intermetallic Co2NiCu2 (space group R3m) | LAK | average DOS within approximately ±0.2 eV of the Fermi level 0.597 states/eV per atom | spin polarization P close to the Fermi level -56.45 % | largest atomic spin magnetic moment 1.926 Bohr magnetons
NaMnCl4 (sodium manganese chloride) (space group Cmmm) | GGA-PBEsol | average DOS within approximately ±0.2 eV of the Fermi level 0.248 states/eV per atom | spin polarization P close to the Fermi level 100 % | largest atomic spin magnetic moment 3.641 Bohr magnetons
intermetallic RuFe (space group Pm-3m) | SCAN | average DOS within approximately ±0.2 eV of the Fermi level 1.329 states/eV per atom | Fermi-surface average of vF 3.239 10⁵ m/s | spin polarization P close to the Fermi level 27.73 % | largest atomic spin magnetic moment 3.066 Bohr magnetons
intermetallic VAl (space group P-6m2), (0001) in-plane biaxial strain of +4.5%, no out-of-plane cell relaxation | WC | average DOS within approximately ±0.2 eV of the Fermi level 0.774 states/eV per atom | Fermi-surface average of vF 3.440 10⁵ m/s
Ti2SiGe (space group P-6m2), (0001) in-plane biaxial strain of -2.4%, no out-of-plane cell relaxation | LDA (remark: doubtful) | average DOS within approximately ±0.2 eV of the Fermi level 0.540 states/eV per atom
intermetallic GaAl (space group C2/m), (001) in-plane biaxial strain of +3%, no out-of-plane cell relaxation | GGA-PBEsol (remark: doubtful: the k-mesh, or the interpolation on it, may be too coarse) | average DOS within approximately ±0.2 eV of the Fermi level 0.394 states/eV per atom
Ti2SiTe6 (space group C2/m), (001) plane strained biaxially by -2% | PBE+D3(BJ) | average DOS within approximately ±0.2 eV of the Fermi level 0.475 states/eV per atom | mean in-plane stress σ∥ (positive = tensile) -2.141 GPa
Cr3MnS4 (space group P2/m) | WC (remark: not the ground state) | average DOS within approximately ±0.2 eV of the Fermi level 0.793 states/eV per atom | spin polarization P close to the Fermi level -11.78 % | largest atomic spin magnetic moment 2.775 Bohr magnetons
Ti4In2CN (space group P-3m1), -1.5% uniaxial strain along [11-20] | GGA-PBEsol | average DOS within approximately ±0.2 eV of the Fermi level 0.410 states/eV per atom | strain-induced change in total energy 2.662 meV atom⁻¹ | tension-positive uniaxial stress -3.902 GPa
Ag2Nb2O3Se3 (space group R3), in the Na2Nb2O3Se3 lattice | optB86b-vdW | average DOS within approximately ±0.2 eV of the Fermi level 0.588 states/eV per atom
intermetallic TaVRh2 (space group P4/mmm) | GGA-PBE | average DOS within approximately ±0.2 eV of the Fermi level 0.924 states/eV per atom | Fermi-surface average of vF 3.940 10⁵ m/s
CoNiI4 (space group C2/m), +3% biaxial strain in the (100) plane | vdW-DF-C09 | average DOS within approximately ±0.2 eV of the Fermi level 0.932 states/eV per atom | spin polarization P close to the Fermi level 27.28 % | largest atomic spin magnetic moment 1.162 Bohr magnetons
intermetallic MoCuCo2 (space group P4/mmm), in the TaCuCo2 lattice | GGA-PBE | average DOS within approximately ±0.2 eV of the Fermi level 1.165 states/eV per atom | Fermi-surface average of vF 2.480 10⁵ m/s | largest atomic spin magnetic moment 0.000 Bohr magnetons
TiMoN2 (titanium molybdenum nitride) (space group P-3m1) | LDA | average DOS within approximately ±0.2 eV of the Fermi level 0.273 states/eV per atom | Fermi-surface average of vF 3.660 10⁵ m/s
In4O4SSe (space group Pmmm), +1% biaxial strain in the (001) plane | GGA-PBE (remark: doubtful) | average DOS within approximately ±0.2 eV of the Fermi level 0.027 states/eV per atom
Si4C3Ge (space group P3m1) | LDA | average DOS within approximately ±0.2 eV of the Fermi level 0.216 states/eV per atom
intermetallic TaNb (space group Cmmm), in the TaW lattice | AM05 | average DOS within approximately ±0.2 eV of the Fermi level 1.248 states/eV per atom | Fermi-surface average of vF 5.919 10⁵ m/s
intermetallic Zn3Bi2 (space group Pn-3m), P = 1.5 GPa | PW91 (remark: doubtful) | average DOS within approximately ±0.2 eV of the Fermi level 0.294 states/eV per atom
rutile NbO2 | GGA-PBEsol | average DOS within approximately ±0.2 eV of the Fermi level 0.493 states/eV per atom
NbNF (space group Cmmm) | GGA-PBEsol | average DOS within approximately ±0.2 eV of the Fermi level 0.527 states/eV per atom
CoNiSi2As2 (space group R3m), +2.4% [1-100]/[11-20] shear strain | GGA-PBE | average DOS within approximately ±0.2 eV of the Fermi level 0.457 states/eV per atom | strain-induced change in total energy 0.595 meV atom⁻¹ | shear stress component 0.550 GPa
TaMoN2 (tantalum molybdenum nitride) (space group P4/mmm), in the TaNbN2 lattice | TPSS | average DOS within approximately ±0.2 eV of the Fermi level 0.586 states/eV per atom | largest atomic spin magnetic moment 0.000 Bohr magnetons
intermetallic MnFeCo6 (space group P4/mmm), P = 3 GPa | GGA-PBE | average DOS within approximately ±0.2 eV of the Fermi level 1.615 states/eV per atom | spin polarization P close to the Fermi level 8.95 % | largest atomic spin magnetic moment 2.390 Bohr magnetons
GeAl (space group Cmmm) | rev-vdW-DF2 | average DOS within approximately ±0.2 eV of the Fermi level 0.435 states/eV per atom | Fermi-surface average of vF 13.87 10⁵ m/s
GeSi3C3Sn (space group P3m1) | rev-vdW-DF2 | average DOS within approximately ±0.2 eV of the Fermi level 0.221 states/eV per atom
Li2Be2CTe (space group P4mm) | r²SCAN+D3(BJ) | average DOS within approximately ±0.2 eV of the Fermi level 0.163 states/eV per atom
Hf2Ti3N5 (hafnium titanium nitride) (space group Immm), (010) plane strained biaxially by +3% | GGA-PBEsol | average DOS within approximately ±0.2 eV of the Fermi level 0.385 states/eV per atom | mean in-plane stress σ∥ (positive = tensile) 16.97 GPa
GaInAsN (space group P3m1) | GGA-PBE | average DOS within approximately ±0.2 eV of the Fermi level 0.329 states/eV per atom | Fermi-surface average of vF 4.625 10⁵ m/s
Pt3Ge2 (platinum germanide) (space group Cmcm), +2.4% [010] uniaxial strain, lateral dimensions fixed | GGA-PBE | average DOS within approximately ±0.2 eV of the Fermi level 0.400 states/eV per atom
intermetallic HfAu2 (space group I4/mmm) | r²SCAN | average DOS within approximately ±0.2 eV of the Fermi level 0.473 states/eV per atom | Fermi-surface average of vF 3.305 10⁵ m/s
RuTiS4 (ruthenium titanium sulfide) (space group Cmmm), P = 2.5 GPa | r²SCAN+rVV10 | average DOS within approximately ±0.2 eV of the Fermi level 0.545 states/eV per atom
Ta2Te3Se, 2D sheet | r²SCAN | average DOS within approximately ±0.2 eV of the Fermi level 0.631 states/eV per atom